NdGdZn2As2O2 (space group #99) / r2SCAN / volume 18 Å³ per atom
BaHfV2O8 (space group P-3m1) / r²SCAN shifted to the HSE06 gap / refractive index at 589 nm (across c) 1.95 / refractive index at 589 nm (along c) 2.01
Sr4SbAsO (space group #107) / r²SCAN+rVV10 / field gradient Vzz (Sb) -3.40 ×10²¹ V/m² / field gradient's asymmetry (Sb) 0.00 / quadrupole coupling size (Sb) 44.6 MHz / highest NQR line (Sb) 13.4 MHz / field gradient Vzz (As) -3.35 ×10²¹ V/m² / field gradient's asymmetry (As) 0.00
Rb3AgF8 (space group #186) / HSE06 / calculated gap of one spin 1.83 eV
Mg3MnN3 (space group P63/mmc) / HSE06 / calculated band gap 1.7 eV
Ti4InAsN2 (space group #187) / r2SCAN / electrons per atom (filled shells, As 4s) 1.6 / band centre from the Fermi level (filled shells, As 4s) -11.83 eV / electrons per atom (filled shells, As 4p) 3.7 / band centre from the Fermi level (filled shells, As 4p) -3.84 eV / electrons per atom (filled shells, N 2p) 4.1 / band centre from the Fermi level (filled shells, N 2p) -5.62 eV
FeV5O12 (space group P1) / r²SCAN+U shifted to the HSE06 gap / refractive index at 589 nm (at 32° from b) 1.68 / refractive index at 589 nm (at 37° from c) 1.94 / refractive index at 589 nm (nearly perpendicular to the bc plane) 1.98
KLaSiO4 (space group Pnma) / r²SCAN + spin-orbit coupling / valence spin splitting 0.00 meV / valence spin splitting coefficient α 0.00 eV Å / conduction spin splitting 0.00 meV / conduction spin splitting coefficient α 0.00 eV Å